DFT results

According to r²SCAN+rVV10, Pt4LaRb [Pmma] has a volume per atom of 20.1 Å³ per atom.
According to HSE06+D3, ZnCu2GeO4 [P2/m] (spin polarization neglected) has a computed band gap of 2.22 eV.
At the r²SCAN+rVV10 level, Cs2CaBr4 [I4/mmm] shows a ΔEf of -2.19 eV per atom.
According to DFT (PBEsol), HgPo [Fm-3m] has a computed band gap of 0.00 eV.
According to DFT (r2SCAN), Ir3Ca2Si(10-11) [R-3m] has a work function φ of 2.74 eV.
At the hybrid DFT (HSE06) level, Be3Li2SiN4 [P-3m1] shows a computed minimum vertical gap between the valence and conduction bands of 5.36 eV.
According to hybrid DFT (HSE06), Hf2ON2 [P3m1] has a net spin moment of 0.00 μB per atom.
According to the study of doping limits (r²SCAN, against HSE06's band edges), SnNa2S3 [C2/m] has a p-type Fermi-level pinning energy above the valence-band maximum of 0.77 eV and an EC − EF at the n-type doping limit of -0.11 eV.
At the PET-MAD level, the (130) surface of Nb3GaN [Cmcm] shows an ETS for N2 dissociation (relaxed and evaluated with an ML potential) of -0.41 eV, a MLIP molecular adsorption energy of N2 (MLIP-relaxed structures) of -1.39 eV and a co-adsorption energy of neighbouring N2 fragments from a machine-learning interatomic potential at its own optimised geometries of -3.13 eV.
According to the study of doping limits (r²SCAN, against HSE06's band edges), BaHgO2 [R-3m] has a p-type Fermi-level pinning energy above the valence-band maximum of 0.16 eV and an EC − EF at the n-type doping limit of 0.44 eV.
According to r²SCAN+rVV10, Mg3BN3 [P63/mmc] has a density ρ of 2.43 g/cm³, an E_hull (compound itself excluded from the hull) of 23 meV atom⁻¹ and an E_coh per atom of 4.80 eV per atom. Measurements on it find a density of 2.39 g/cm³ (hexagonal, Mg3BN3(I), low-pressure phase).
At the r²SCAN+rVV10 level, the (101) surface of TiAl3-type Pd3In [I4/mmm] shows a γ_surf of 1.94 J m-2.
According to DFT (PBE), CsPt5 [P6/mmm] has a volume per atom of 20.2 Å³ per atom.
According to DFT (r2SCAN), Sn2Rb2O3 [R-3m] has a ΔEf of -1.57 eV per atom.
At the DFT code (PBE, five facets) level, TaMo (B2) with the Mo-richness parameter set to 0.5 shows a mean surface energy of 2.79 J m-2, a work function variability of 344 meV and an average surface stress τ_avg of 2.47 N/m.
According to DFT-LDA, Au2Li2Na [P4/mbm] has a density ρ of 8.92 g/cm³ and a DOS at the Fermi level of 0.26 per eV per atom.
At the hybrid DFT (HSE06) level, Cs6LaScAs4O16 [P2/c] shows a computed band gap of 5.73 eV.
According to r²SCAN+rVV10, Ca2O3H2 [R-3m] has a volume per atom of 11.3 Å³ per atom.
At the r²SCAN+rVV10 level, Li3ErCl6 [P321] shows a volume per atom of 20.8 Å³ per atom.
At the DFT-LDA level, RhScSr3O6 [R-3c] shows a density ρ of 5.96 g/cm³.
According to Quantum ESPRESSO (PBE, equivalent core), the H–Si–NH–Si(O)–Cl dimer under a strain of −1% has a N 1s core-level shift of -0.31 eV.
According to hybrid DFT (HSE06), CdRbAs [P63/mmc] has a computed minimum vertical gap between the valence and conduction bands of 0.41 eV.
According to r²SCAN+rVV10, GaSbO4 [Cmmm] has a ΔEf of -1.87 eV per atom.
At the r²SCAN+rVV10 with independent particles and HSE06's gap, where absorption reaches 1 per μm level, MgCs3BrCl4 [I4/mcm] (gap: HSE06, wavelength: 589, thickness: 500) shows an E(α = 1 μm⁻¹) of 5.77 eV.